First-principles data

Compound, Space group, Case, Method, Remark, Specific surface energy [J/m^2]
CaRhF6(0001), "R-3, No. 148", -, r2SCAN, -, 0.5
Y2CuTe4(311), "Fd-3m, No. 227", -, r2SCAN, -, 0.5
BiMnO3(11-20), "P63cm, No. 185", -, r²SCAN+rVV10, -, 0.5
Mo2O3(10-1), "P21/m, No. 11", -, r2SCAN, -, 0.7
CsFeMoO5, Pna21, (011) surface, r2SCAN, may be polar, 0.3
Bi6Sb4Se15(0001), "P-3, No. 147", -, r²SCAN+rVV10, -, 0.1
Y12FeCo4Pb(110), "Immm, No. 71", -, r2SCAN, -, 1.1
BeB9O13(OH)3(100), "P1, No. 1", -, r2SCAN, -, 0.2
MnPdPt, Pm, (10-1) surface, r2SCAN, -, 1.8
Lu2Fe3Ru(10-11), "P63/mmc, No. 194", -, r2SCAN, -, 1.9
Sr2CdAs2, Cmc21, (001) surface, r²SCAN+rVV10, may be polar, 0.9
Sc2Fe, P-1, (110) surface, r2SCAN, -, 1.3
NaGaS2(101), "I-42d, No. 122", -, r2SCAN, -, 0.5
Li4Hg2O3(100), "P4/mmm, No. 123", -, r2SCAN, -, 0.5
VMn3C(211), "Pm-3m, No. 221", -, r2SCAN, -, 2.1
Mn4Pt2Cu2N(112), "P4/mmm, No. 123", -, r2SCAN, -, 1.7
Sr4Ca4Ti3Ge5O24(1-10), "P1, No. 1", -, r2SCAN, -, 1.2
NaLi3Hg2O4(101), "C222, No. 21", -, r2SCAN, -, 0.3
InMo3F12(011), "P21/c, No. 14", -, r2SCAN, -, 0.8
Ti3BO(111), "Pnma, No. 62", -, r2SCAN, -, 2.5
rocksalt ThC(100), "Fm-3m, No. 225", -, r2SCAN, -, 0.9
AcCrGe3(20-21), "P63/mmc, No. 194", -, r2SCAN, -, 0.8
Sm2CrNiSi4(112), "Pmmn, No. 59", -, r2SCAN, -, 1.5
TiMnCo4Ge2(101), "I41/amd, No. 141", -, r2SCAN, -, 2.4